formula; space group; functional; result
MgRhAl4; Pmma; r2SCAN meta-GGA; "average net Bader charge per Mg atom 1.55 e; average net Bader charge per Rh atom -4.82 e; average net Bader charge per Al atom 0.82 e"
SrCo3O(PO4)3; P21/m; r2SCAN+U; "average net Bader charge per Sr atom 1.70 e; average net Bader charge per Co atom 1.77 e; average net Bader charge per P atom 3.88 e; average net Bader charge per O atom -1.44 e"
Cr19S30; P-1; r2SCAN meta-GGA; "average net Bader charge per Cr atom 1.40 e; average net Bader charge per S atom -0.89 e"
Zn2SeS; P3m1; r2SCAN meta-GGA; "average net Bader charge per Zn atom 0.90 e; average net Bader charge per Se atom -0.84 e; average net Bader charge per S atom -0.97 e"
La2Si; Pnma; r2SCAN meta-GGA; "average net Bader charge per La atom 1.00 e; average net Bader charge per Si atom -2.00 e"
YZnInSe3; Cmcm; r2SCAN+rVV10; "average net Bader charge per Y atom 1.94 e; average net Bader charge per Zn atom 0.69 e; average net Bader charge per In atom 0.69 e; average net Bader charge per Se atom -1.11 e"
Al2BiP; I-42d; r2SCAN+rVV10; "average net Bader charge per Al atom 1.93 e; average net Bader charge per Bi atom -1.66 e; average net Bader charge per P atom -2.20 e"
Sr2MgZnBi4; I-4m2; r2SCAN+rVV10; "average net Bader charge per Sr atom 1.38 e; average net Bader charge per Mg atom 1.54 e; average net Bader charge per Zn atom 0.03 e; average net Bader charge per Bi atom -1.09 e"
C6H8Br2O2S; P-1; r2SCAN+rVV10; "average net Bader charge per C atom -0.06 e; average net Bader charge per H atom 0.11 e; average net Bader charge per O atom -1.38 e; average net Bader charge per S atom 2.61 e; average net Bader charge per Br atom -0.18 e"
Ag8Ga6Sn; R-3; r2SCAN meta-GGA; "average net Bader charge per Ag atom -0.18 e; average net Bader charge per Ga atom 0.19 e; average net Bader charge per Sn atom 0.34 e"
Sn3SeS2; P-3m1; r2SCAN+rVV10; "average net Bader charge per Sn atom 1.00 e; average net Bader charge per Se atom -0.92 e; average net Bader charge per S atom -1.05 e"
BaCuIrO6; C2; r2SCAN meta-GGA; "average net Bader charge per Ba atom 1.71 e; average net Bader charge per Cu atom 1.37 e; average net Bader charge per Ir atom 2.40 e; average net Bader charge per O atom -0.91 e"